Calculated properties

Crystal; Symmetry; Theory; Result
SrZnCl4; I41/a; r²SCAN+rVV10; "square root of the c-axis mean-square displacement (MSD) of Sr at 298 K 0.115 angstrom; Sr RMS displacement ⊥ c at 298 K 0.121 angstrom; square root of the c-axis mean-square displacement (MSD) of Zn at 298 K 0.132 angstrom; Zn RMS displacement ⊥ c at 298 K 0.113 angstrom; square root of the c-axis mean-square displacement (MSD) of Cl at 298 K 0.137 angstrom; Cl RMS displacement ⊥ c at 298 K 0.139 angstrom"
VCrSrO5; C2/c; r²SCAN+U and HSE06; frequency of the highest polar LO mode 914 cm-1